tetragonal La₄Mg₃Co [P4/mmm] / r2SCAN + SOC / magnetocrystalline anisotropy coefficient 0.045 MJ/m³ / magnetocrystalline anisotropy energy 0.065 meV per magnetic atom
trigonal Bi₄SnTe₇ [P3̄m1], electrons / r2SCAN + SOC (remark: The undoped crystal's own electrons and holes change the coefficient by 10 μV/K or more up to 10¹⁹ per cm³ at 300 K, up to 10²⁰ at 600 K and up to 10²⁰ at 900 K, and the second set's often at heavier doping and lower temperature too. Those values, of which some even have their sign reversed, hang on the gap, and on giving electrons and holes the same relaxation time. r2SCAN usually makes a gap too narrow. HSE06 gives these bands a gap of 0.06 eV) / maximum power factor per unit relaxation time (PF/τ) at 300 K 4.3 ×10¹⁰ W/(m K² s) / maximum power factor per unit relaxation time (PF/τ) at 600 K 13 ×10¹⁰ W/(m K² s) / maximum power factor per unit relaxation time (PF/τ) at 900 K 22 ×10¹⁰ W/(m K² s)
iron germanide/germanium(111) stack / DFT-r2SCAN / interfacial energy 0.91 J/m2
RaCo2N2 [I4/mcm] / r2SCAN + SOC / magnetocrystalline anisotropy coefficient 0.18 MJ/m³ / magnetocrystalline anisotropy energy 0.048 meV per magnetic atom
rhombohedral Zn₂In₂O₅ [R3m] / DFT-r2SCAN / polaron-renormalized hole effective mass 11 m₀
α-germanium telluride, electrons / HSE06 + SOC / 600 K Seebeck coefficient when doped to 1e+18 carriers per cubic centimeter -518 μV K⁻¹ / 600 K Seebeck coefficient when doped to 1e+19 carriers per cubic centimeter -347 μV K⁻¹ / 600 K Seebeck coefficient when doped to 1e+20 carriers per cubic centimeter -190 μV K⁻¹ / 600 K Seebeck coefficient when doped to 1e+21 carriers per cubic centimeter -122 μV K⁻¹
In2Se3-tet/bismuth telluride vdW heterojunction / r2SCAN+rVV10 with HSE06 band edges (remark: this method failed a lab check: barrier for holes) / valence-band offset (Bi₂Te₃ minus In₂Se₃-tet) -0.074 eV
tetragonal Mn₂Ni₉Ga [P4/mmm] / r2SCAN + SOC / orbital magnetic moment of manganese with spins along c 0.013 Bohr magnetons / m_orb(Mn) for M ∥ a 0.013 Bohr magnetons
triclinic SrYMnS₄ [P1̄] / r2SCAN shifted to the HSE06 gap / calculated absorption onset relative to the band gap 0.12 eV / photon energy at which the direct absorption coefficient reaches 10 μm⁻¹ 1.89 eV / direct optical absorption coefficient α at λ = 589 nm 9.2 per μm / ideal PCE at 0.5 μm absorber thickness (direct transitions only) 27.0 %
EuZr(BO3)2 [R-3] / r2SCAN + SOC / magnetocrystalline anisotropy coefficient -0.60 MJ/m³ / magnetocrystalline anisotropy energy -0.46 meV per magnetic atom
amorphous N₁₈.₁₈O₄₅.₄₅Si₃₆.₃₆, chlorine incorporated on the nitrogen site (Cl_N), averaged over sites / DFT-HSE06 (remark: this method missed its lab check in oxides; a learned potential made the glass; HSE06 spreads holes too much in silica) / vertical CTL (-1 → 0) vs. VBM 2.40 eV / -1 → 0 charge transition level below the conduction band bottom, atoms fixed in the relaxed structure of charge state -1 3.09 eV
monoclinic Na₃Ca₂AuO₆ [C2/m] / DFT-r2SCAN / magnitude of e²qQ/h at the Au site 37.5 MHz / highest pure quadrupole resonance frequency of gold 18.9 MHz
trigonal Ag₂InGaO₄ [P3̄m1], magnesium incorporated on the indium sublattice (Mg_In), Δμ from equilibrium with the host's decomposition products / r2SCAN with HSE06 band edges / defect formation energy at mid-gap 0.36 eV
trigonal RbFeIO₆ [P312] / DFT-r2SCAN / ab-plane hole mass 3.1 m₀
tetragonal Y₂RhZn [P4/mmm] / DFT-r2SCAN / Y quadrupolar asymmetry parameter η_Q 0.00 / Rh quadrupolar asymmetry parameter η_Q 0.00
monoclinic BiInO₄ [P2/c], (111) face, O termination above O / DFT-r2SCAN / offset of occupied surface levels above the VB edge 0.74 eV / scalar surface stress ½ Tr f (positive if tensile) -0.1 N/m